1. AlGa2P2Sb (space group P3m1, #156), (11-20) facet, film 4.1 angstroms in thickness: hybrid DFT (HSE06) computed smallest direct gap 2.572 eV
2. RhTaO4 (space group I41md), (110) surface, 4.7 Å film: DFT (r2SCAN) surface energy 1.35 J/m²
3. Al4P2AsSb (space group Cm), (010) surface, 4.1 Å film: DFT (PBE) electron affinity 3.69 eV
4. W2Ti (space group Fmmm, #69), (100) facet, film 6.3 angstroms in thickness: DFT (PBE) work function 3.79 eV
5. GaInAl2O6 (space group P-3m1, #164): DFT (r2SCAN) computed widest gap near the Fermi level 3.572 eV, computed gap between filled and empty levels 3.572 eV
6. Ge5Sn7 (space group Cm, #8): DFT (r2SCAN) density of states within about 0.4 eV of the Fermi level 0.104 states/eV per atom
7. IrNi3Ge2Si2 (space group I4mm, #107): RPBE density of states within about 0.4 eV of the Fermi level 0.246 states/eV per atom
8. WSeTe, neutral Se vacancy in a sheet, 36-atom cell: HSE06@PBE (remark: doubtful) ionization potential 5.46 eV
9. Zn3Mg2O5 (space group Imm2, #44): DFT (r2SCAN) lattice constant a 3.236 Å, lattice constant b 16.15 Å, lattice constant c 4.525 Å
10. WMoS4, sheet: hybrid DFT (HSE06) electron affinity 4.00 eV
11. SrLi4P2 (space group R-3m, #166), (10-10) facet, film 6.1 angstroms in thickness: DFT (PBEsol) electron affinity 2.88 eV
12. Si2CGe (space group P3m1, #156), boron substituting for silicon (BSi) (4-fold site), site fraction 1/18: PET-MAD-S 1.6 (machine-learned potential) substitution energy -0.68 eV